* a-InGaZnO (In:Ga:Zn = 3:2:1), O atom (bonded to 2 In and 1 Zn; to 2 In and 2 Zn without the defect; 2.53 Å from the defect) at an O vacancy holding one H (charge +1; as H on metal; the missing O was bonded to 1 In, 1 Ga and 2 Zn; nearest metals Ga at 1.9 Å, Zn at 2.3 Å, In at 2.5 Å, Zn at 2.6 Å and Ga at 3.2 Å): r²SCAN (remark: such values missed their lab check; a learned potential made the glass; includes a lasting rearrangement of the glass) quadrupole coupling C_Q of ¹⁷O 5.12 MHz, field-gradient asymmetry η 0.34
* a-InGaZnO (In:Ga:Zn = 2:2:1), O atom (bonded to 3 In; 3.62 Å from the defect) at interstitial H (charge -1; as a hydroxyl; nearest metals In at 2.6 Å, Ga at 2.7 Å, In at 2.8 Å, Ga at 2.8 Å and In at 2.8 Å): LAK on r2SCAN geometries (remark: such values missed their lab check; a learned potential made the glass; metals trap two of the electrons, and in HSE06 such forms are almost never as stable as charge +1; includes a lasting rearrangement of the glass) quadrupole coupling C_Q of ¹⁷O 4.78 MHz